{"formula": "the second transition state in the aqueous cleavage of the Hf-N bond of HfF3-NH2 (a cluster model of the oxidised surface of a nitride of Hf) by HCl", "case": "3 further explicit waters, etchant at 1 mol/L, its parts already together, a path on which the metal first binds the new group; at this point: Hf-N breaks and H transfer", "xc": "ωB97M-V/SMD//B3LYP-D4", "Hf–N(leaving group) Wiberg bond index": 0.12, "IAO partial charge of the central Hf [e]": 1.76, "leaving N atom charge (IAO) [e]": -0.85}
{"formula": "PtAl", "sg": "P213", "case": "free-standing 1.22 nm thick (100) film, 10 atomic layers, both faces Al/Pt-terminated and cut 0.92 Å above the next Al/Pt layer, with 4.2 H atoms/nm² adsorbed in an ordered layer on the top face, 300 K, current along the less conductive in-plane <100> axis", "xc": "PBEsol + non-self-consistent spin-orbit coupling on rescaled r2SCAN geometries", "remark": "not checked against measurements", "ballistic-limit G/W (chemical potential shift Δμ = -0.2 eV) [G₀/nm]": 4.04, "ballistic-limit G/W (chemical potential shift Δμ = -0.1 eV) [G₀/nm]": 3.87, "ballistic-limit G/W (chemical potential shift Δμ = +0.1 eV) [G₀/nm]": 4.62, "ballistic-limit G/W (chemical potential shift Δμ = +0.2 eV) [G₀/nm]": 4.81}
{"formula": "ruthenium", "sg": "P6₃/mmc, hexagonal", "case": "Si_Ru + H_i defect complex, 96-site supercell, 2.14 Å apart, sharing 4 host neighbours, H beside 5 Ru", "xc": "RPBE on rescaled r2SCAN geometries", "remark": "not checked against measurements", "binding energy E_b (positive values indicate an attractive interaction) [eV]": -0.219}
{"formula": "gaseous VS2", "case": "name: vanadium disulfide", "xc": "binary-encounter-Bethe (BEB) theory on G0W0 levels//ωB97X-D3(BJ)", "remark": "not checked against measurements", "Maxwellian electron-impact ionization rate coefficient at T_e = 2 eV [m³/s]": 7.3e-16, "Maxwellian electron-impact ionization rate coefficient at T_e = 3 eV [m³/s]": 4.9e-15, "Maxwellian electron-impact ionization rate coefficient at T_e = 5 eV [m³/s]": 2.6e-14, "Maxwellian electron-impact ionization rate coefficient at T_e = 10 eV [m³/s]": 1.1e-13}
{"formula": "a-InZnO (In:Zn = 1:2)", "case": "O atom (neighbours Zn at 2.02 Å (which has 4 O), Zn at 2.02 Å (4 O), Zn at 2.05 Å (4 O), In at 2.15 Å (5 O); 1.66 Å from the defect) at an O vacancy (charge +2; the missing O was bonded to 1 In and 3 Zn; nearest metals Zn at 1.8 Å, In at 2.5 Å, Zn at 2.5 Å, Zn at 2.6 Å and In at 3.3 Å), 1 eV broadening, energy scale calibrated to ZnO's measured peak", "xc": "r2SCAN with half a core hole", "remark": "such values missed their lab check; a learned potential made the glass; includes a lasting rearrangement of the glass", "leading-edge position of the O K-edge XAS at σ_abs = 0.25 Mb [eV]": 531.18, "O K-edge XAS intensity-weighted average energy (IWAE, 528–548 eV) [eV]": 538.59, "1st peak energy in O K-XANES (of 3 peaks) [eV]": 532.5, "position of the 2nd of 3 oxygen K-edge absorption peaks [eV]": 537.6, "energy of the 3rd of 3 absorption maxima at the oxygen K edge [eV]": 545.8}
{"formula": "Zr–O bond cleavage in Zr(OH)F₂-OZr(OH)₃ (a cluster model of ZrO₂) by H₃PO₄ in aqueous solution", "case": "3 further explicit waters, etchant at 1 mol/L, an alternative to the lowest path found, a path on which the metal first binds the new group", "xc": "ωB97M-V/C-PCM//B3LYP-D4", "remark": "this method missed its lab check; the metal has fewer neighbors than in many solids, so may react far more easily than its film; the metal may hold too few waters; ωB97M-V's barriers on metals are below measured ones; forms with a further bridge, which can be much lower, were left out", "overall free-energy barrier ΔG‡ (25 °C, largest climb from the reactants or any earlier minimum) [kJ mol⁻¹]": 93.8}
{"formula": "alpha-quartz silica", "case": "Li–Al complex (Liᵢ–Al_Si), charge -1, spin 1/2, about C1 symmetry, nucleus: Al with 4 O at 1.70 to 1.76 Å and 1 Li at 2.56 Å, part of the defect, 5.06 Å from the atom with the most spin", "xc": "DD-PBE0 on HSE06 geometries", "remark": "this charge is never the stable one; the isotropic part lacks core polarization", "²⁷Al Fermi contact coupling A_iso [MHz]": 0.10, "axial part b of the aluminum-27 hyperfine interaction (A∥ = A_iso + 2b) [MHz]": 0.17}
{"formula": "the gas-phase insertion MoCp2Cl2 + SiH2 → Mo(SiH2Cl)Cp2Cl", "xc": "ωB97M-V//ωB97X-D3(BJ)", "remark": "this method missed its lab check on activation energies; spin-contaminated", "activation enthalpy at 298 K relative to the separated reactants on the singlet surface [kJ mol⁻¹]": -25.1}
{"formula": "transition state of the gas-phase protolysis Sc(acac)3 + HCl → Sc(acac)2Cl + Hacac", "case": "singlet path; Hacac: acetylacetone (enol), acac: acetylacetonate", "xc": "ωB97X-D3(BJ)", "imag. freq. (abs. value) [cm-1]": 186, "Hirshfeld charge of the first reactant fragment [e]": 0.21}
{"formula": "amorphous In-Ga-Zn-O (In:Ga:Zn = 2:3:1)", "case": "In atom (bonded to 6 O and 1 H; to 6 O without the defect; 2.32 Å from the defect) at interstitial H (charge -1; as H on metal; nearest metals Zn at 1.7 Å, Ga at 2.0 Å, In at 2.2 Å, In at 2.3 Å and Zn at 2.9 Å)", "xc": "r²SCAN", "remark": "such values missed their lab check, which had only other elements; a learned potential made the glass; usually not the lowest form at this charge", "C_Q(¹¹⁵In) [MHz]": -273, "EFG asymmetry parameter η": 0.35}
{"formula": "sapphire (alumina)", "case": "substitutional Te on the O site, net spin 0 μB at charge 0 and 1 μB at charge -1", "xc": "HSE", "remark": "one charge is never the lowest (negative U); from an extrapolated curve; such values missed their lab check", "energy released on relaxing charge state -1 from the equilibrium geometry of charge state 0 to its own [eV]": 2.70}
{"formula": "NH₂/NH-terminated β-Si₃N₄(0001) (6.0 NH₂/nm², 6.0 NH/nm²)", "case": "etch step (*N)2ZrF2 + HF(g) → (*N)ZrF3 + *NH (HF breaking the Zr-N back bond; once the site has reacted with 1 HF; Zr in place of the reacting Si atom; the site also has a dative bond to *NH; the site also has a dative bond to *NH2), 1.50 nm² cell", "xc": "r2SCAN+rVV10", "remark": "the saddle covers only a later part of the step; the saddle may be that of another motion; charges from the smooth valence density", "total Bader charge of the gas-derived atoms at the transition state [e]": -0.31}
{"formula": "α-AlF₃(011̄2) at its sixfold-coordinated site", "case": "ligand transfer F* + Al(C2H5)3 → C2H5* + AlF(C2H5)2, which hands C2H5 to a top Al atom (originally bonded to 6 F), 1.92 nm² cell", "xc": "HSE06-D3(BJ)//r2SCAN+rVV10", "remark": "not checked against measurements", "energy of the most strongly bound state found relative to the separated reactants [eV]": -2.06}
{"formula": "freestanding (101̄0)-oriented film of wurtzite ZnO (P63mc, 6 cation layers thick)", "case": "2×1 cell, bare, doped with 1 Ca for Zn per 34 Å² cell, dopants in the second cation layer", "xc": "r2SCAN+rVV10", "remark": "not checked against measurements; the k-mesh can miss a band edge", "depth of the valence band maximum below the vacuum level of the face near the dopants [eV]": 6.06, "IE (face away from the dopants) [eV]": 5.86, "χ (dopant-side surface) [eV]": 4.96, "far-side electron affinity [eV]": 4.75, "theoretical energy band gap (counting any surface states) [eV]": 1.10}
{"formula": "diamond(111), with one H on each top C atom, after adsorbing 2.3 H per nm²", "case": "removal of one surface atom as CH(g), 0.88 nm² cell", "xc": "HSE06//r2SCAN+rVV10", "remark": "not checked against measurements; a rebuilt layer, which a real surface needn't reach; an upper bound", "energy required for removal at the least strongly held site found, any ligands being taken from the surface [eV]": 10.38}
{"formula": "perovskite SrZrO₃ with 1 Zr replaced by Sc and 1 O by F in a supercell of 8 formula units", "case": "lowest arrangement found, stress-free, space group P1, pseudocubic axes a ≤ b ≤ c, single domain at 0 K and fixed strain", "xc": "r2SCAN+rVV10 with PBEsol's Born charges and ε∞", "remark": "this method missed its lab check; the cell is polar, so this may be a frozen ferroelectric's response", "average static dielectric constant": 30.6, "static dielectric tensor component ε_aa": 29.8, "static permittivity ε_b": 29.7, "static permittivity ε_c": 32.3}